At the diffusion Monte Carlo on cohesion (with LDA's fixed nodes, against r2SCAN+rVV10) level, SrI2 (Pnma) shows a cohesive energy correction ΔE_coh from diffusion quantum Monte Carlo of -0.07 eV per atom. At the diffusion Monte Carlo on cohesion (with LDA's fixed nodes, against r2SCAN+rVV10) level, Br2 F1 La1 (P6₃/mmc, No. 194) shows a cohesive energy correction ΔE_coh from diffusion quantum Monte Carlo of -0.16 eV per atom. According to diffusion Monte Carlo on cohesion (with LDA's fixed nodes, against r2SCAN), B2 C2 Ca1 (I4/mcm, No. 140) has a cohesive energy correction ΔE_coh from diffusion quantum Monte Carlo of -0.14 eV per atom. According to diffusion Monte Carlo on cohesion (with LDA's fixed nodes, against r2SCAN+rVV10), zircon-type ScAsO₄ (I4₁/amd, No. 141) has a cohesive energy correction ΔE_coh from diffusion quantum Monte Carlo of -0.15 eV per atom. At the diffusion Monte Carlo on cohesion (with LDA's fixed nodes, against r2SCAN) level, sinoite (Si₂ON₂) shows a cohesive energy correction ΔE_coh from diffusion quantum Monte Carlo of 0.05 eV per atom. At the diffusion Monte Carlo on cohesion (with LDA's fixed nodes, against r2SCAN+rVV10) level, Br1 Te2 (C2/m, No. 12) shows a cohesive energy correction ΔE_coh from diffusion quantum Monte Carlo of -0.18 eV per atom. At the diffusion Monte Carlo on cohesion (with LDA's fixed nodes, against r2SCAN) level, dolomite (CaMg(CO₃)₂) shows a cohesive energy correction ΔE_coh from diffusion quantum Monte Carlo of -0.08 eV per atom. At the diffusion Monte Carlo on cohesion (with LDA's fixed nodes, against r2SCAN+rVV10) level, Be3As2 (P42/nmc) shows a cohesive energy correction ΔE_coh from diffusion quantum Monte Carlo of -0.44 eV per atom. According to diffusion Monte Carlo on cohesion (with LDA's fixed nodes, against r2SCAN+rVV10), anti-Ruddlesden-Popper Ca₄Sb₂O (I4/mmm, No. 139) has a cohesive energy correction ΔE_coh from diffusion quantum Monte Carlo of -0.36 eV per atom. At the diffusion Monte Carlo on cohesion (with LDA's fixed nodes, against r2SCAN) level, MgBe2N2 (P-3m1) shows a cohesive energy correction ΔE_coh from diffusion quantum Monte Carlo of -0.21 eV per atom. According to diffusion Monte Carlo on cohesion (with LDA's fixed nodes, against r2SCAN+rVV10), elpasolite Cs₂NaLaBr₆ (Fm3̄m, No. 225) has a cohesive energy correction ΔE_coh from diffusion quantum Monte Carlo of 0.04 eV per atom. According to diffusion Monte Carlo on cohesion (with LDA's fixed nodes, against r2SCAN), RbKO (F-43m) has a cohesive energy correction ΔE_coh from diffusion quantum Monte Carlo of 0.03 eV per atom. According to diffusion Monte Carlo on cohesion (with LDA's fixed nodes, against r2SCAN), cubic BaZrO₃ has a cohesive energy correction ΔE_coh from diffusion quantum Monte Carlo of 0.00 eV per atom. According to diffusion Monte Carlo on cohesion (with LDA's fixed nodes, against r2SCAN+rVV10), B6P (R-3m) has a cohesive energy correction ΔE_coh from diffusion quantum Monte Carlo of -0.25 eV per atom. At the diffusion Monte Carlo on cohesion (with LDA's fixed nodes, against r2SCAN) level, CaMg2Sb2 (P-3m1) shows a cohesive energy correction ΔE_coh from diffusion quantum Monte Carlo of -0.09 eV per atom. At the diffusion Monte Carlo on cohesion (with LDA's fixed nodes, against r2SCAN) level, cubic KClO₄ shows a cohesive energy correction ΔE_coh from diffusion quantum Monte Carlo of -0.18 eV per atom. At the diffusion Monte Carlo on cohesion (with LDA's fixed nodes, against r2SCAN+rVV10) level, beta-TeO₃ shows a cohesive energy correction ΔE_coh from diffusion quantum Monte Carlo of -0.52 eV per atom. According to diffusion Monte Carlo on cohesion (with LDA's fixed nodes, against r2SCAN), cristobalite-type BPO₄ has a cohesive energy correction ΔE_coh from diffusion quantum Monte Carlo of 0.00 eV per atom. At the diffusion Monte Carlo on cohesion (with LDA's fixed nodes, against r2SCAN) level, As2 Be2 Mg1 (P3̄m1, No. 164) shows a cohesive energy correction ΔE_coh from diffusion quantum Monte Carlo of -0.23 eV per atom. At the diffusion Monte Carlo on cohesion (with LDA's fixed nodes, against r2SCAN+rVV10) level, Ba2 Be3 Mg1 P4 (C222, No. 21) shows a cohesive energy correction ΔE_coh from diffusion quantum Monte Carlo of -0.34 eV per atom. At the diffusion Monte Carlo on cohesion (with LDA's fixed nodes, against r2SCAN+rVV10) level, Br6 La1 Na3 (R3, No. 146) shows a cohesive energy correction ΔE_coh from diffusion quantum Monte Carlo of 0.03 eV per atom. At the diffusion Monte Carlo on cohesion (with LDA's fixed nodes, against r2SCAN) level, La4 O8 S2 (C2, No. 5) shows a cohesive energy correction ΔE_coh from diffusion quantum Monte Carlo of -0.05 eV per atom. At the diffusion Monte Carlo on cohesion (with LDA's fixed nodes, against r2SCAN) level, BaAl2O4 (P6322) shows a cohesive energy correction ΔE_coh from diffusion quantum Monte Carlo of -0.05 eV per atom. At the diffusion Monte Carlo on cohesion (with LDA's fixed nodes, against r2SCAN) level, Ba1 Ca2 P2 (P3̄m1, No. 164) shows a cohesive energy correction ΔE_coh from diffusion quantum Monte Carlo of -0.11 eV per atom.